- Ba₃AlN₃ (P6₃/m): DFT (r2SCAN) formation energy per atom -0.87 eV/atom
- HfFe2Pd9 (P-3m1): hybrid DFT (HSE06) (remark: not the ground state) formation energy per atom -0.58 eV/atom
- La₄Se₃SF₄ (Fmm2): vdW-DF2 formation energy per atom -3.25 eV/atom
- Pb₃Si₅ (R3m): DFT-PBEsol formation energy per atom 0.42 eV/atom
- TiW₂Ga (P4/mmm): AM05 (remark: doubtful: it includes the strain energy of another functional's geometry) formation energy per atom -0.05 eV/atom
- Ti₄W₅ (P3̄m1): DFT (r2SCAN) formation energy per atom 0.04 eV/atom
- Ta₄Ga₂CN (P3̄m1): PET-OMat-S (machine-learned potential) formation energy per atom -0.58 eV/atom
- ordered AlSb₀.₂₅P₀.₇₅ (P2₁): DFT (r2SCAN) formation energy per atom -0.40 eV/atom
- Cs2ThBr2I4 (C2/m): r²SCAN+D3(BJ)-ATM+SOC formation energy per atom -2.01 eV/atom
- Rb₄K₄Se₃S (Pm): hybrid DFT (HSE06) formation energy per atom -1.16 eV/atom
- TiNi₂ (Cmcm): hybrid DFT (HSE06) formation energy per atom -0.38 eV/atom
- SiCN2 (Pmn21): RPA@r²SCAN formation energy per atom 0.02 eV/atom